Simulation summary

1. Al/Rh-terminated RhAl(110) with adsorbed Rh(CH2CHCH2)2: RPBE//rev-vdW-DF2 (remark: the same calculation in rev-vdW-DF2 missed its lab check) E_form (ref. Rh(s), CH4(g), H2(g)) 7.12 eV
2. N(CH3)2 adsorbed on Si/Ti-terminated Ti5Si3(0001): optB88-vdW//rev-vdW-DF2 (remark: the same calculation in rev-vdW-DF2 missed its lab check; the program warned about an electronic state) formation energy (gas-phase references: CH4, NH3, H2) 0.19 eV